Task: estimate the r²SCAN+U result for tetragonal MgMn3Cr8O16 in P-4m2.
Answer: bulk modulus 187 GPa

Task: estimate the r²SCAN result for a (20-21)-oriented surface of trigonal La3Ga3Al2SnO14 in P321.
Answer: surface energy 1.32 J/m2

Q: What does DD-r²SCANH with spin-orbit coupling give for Zn3TeSe2 in Cc?
A: The excess of the least direct gap over the band gap by DD-r2SCANH is 0.00 eV.

Q: What does r²SCAN+U+rVV10 give for trigonal ScCrCl6 in P-31c (remark: the magnetic order is undecided)?
A: The largest atomic moment is 2.74 μB, the magnetisation is 0.00 T and the lead of parallel spins over the best other order is 0.0 meV per magnetic atom.

Q: What does r²SCAN give for a (211)-oriented surface of tetragonal Zr4CuP in P4/mcc?
A: The work function is 3.92 eV.

Q: What does r²SCAN+rVV10 give for defect chalcopyrite mercury indium selenide?
A: The shear modulus is 16 GPa and the Young's modulus is 41 GPa.

Task: estimate the r²SCAN result for the (20-21) surface of Sc4SiN3 in P63/mmc.
Answer: surface energy 1.85 J/m2

Q: What does G0W0 from r²SCAN give for CsCl-type titanium(IV) carbide?
A: The lifetime of electrons at 2 eV by G0W0 is 5.0 fs, the inelastic mean free path of electrons at 2 eV by G0W0 is 2.2 nm, the inelastic mean free path of electrons at 5 eV by G0W0 is 0.5 nm, the lifetime of holes at 2 eV by G0W0 is 3.0 fs and the inelastic mean free path of holes at 2 eV by G0W0 is 1.83 nm.

Task: estimate the r²SCAN result for the (110) surface of FeCo2 in P4/mmm.
Answer: work function 4.87 eV

Q: What does HSE06 give for tetragonal Na2HgGeTe4 in I-42m?
A: The magnetic moment is 0.00 μB/atom.

Task: estimate the Boltzmann equation in the hybrid HSE06 result for monoclinic calcium monoaluminate in P21/m.
Answer: share of the lattice thermal conductivity that is tunnelling between modes at 300 K by the Boltzmann equation in HSE06 3.62 %, ratio of the best direction's lattice thermal conductivity to the worst's at 300 K by the Boltzmann equation in HSE06 1.81, lattice thermal conductivity in its worst direction at 300 K by the Boltzmann equation in HSE06 11.57 W/(m K), mean width of the phonons, as a share of their frequency, in HSE06 at 300 K 1.1 % and mean lattice thermal conductivity at 300 K by the Boltzmann equation in HSE06 15.97 W/(m K)

Task: estimate the r²SCAN result for monoclinic lithium metaarsenate in C2/c.
Answer: formation energy -1.69 eV/atom

Q: What does PBEsol+DMFT at 600 K with no U on the anions give for cubic spinel monocalcium ferrite?
A: The photon energy at which an insulator's absorption reaches 5 per μm by DMFT is 3.5 eV, the absorption coefficient at 633 nm by DMFT is 0.0 per μm, the reflectance at 633 nm by DMFT is 10 %, the gap of the paramagnet in DMFT's optics is 2.9 eV and the solar absorptance of a 200 nm film by DMFT is 2.1 %.
Experimentally, CaFe2O4 (Pnma) has a band gap of 1.9 eV (p-type).

Task: estimate the HSE06 result for monoclinic Cu2CdSnSe3S in Cm.
Answer: calculated band gap 0.74 eV

Task: estimate the r²SCAN+rVV10 result for orthorhombic Y3Si4 in Cmcm.
Answer: volume 20.4 Å³/atom

Task: estimate the r²SCAN result for FeB-type hafnium monoboride.
Answer: magnetic moment 0.00 μB/atom